| formula | space group | system | method | result |
|---|---|---|---|---|
| Cu2ZrS3 | C2/m | (001)-oriented surface, t_film = 12.8 Å | DFT (r2SCAN) | ionization energy 4.77 eV |
| Sc2InN | Cmcm | - | PET-OMAD-S (machine-learned potential) | atomic volume 16.4 Å³ per atom |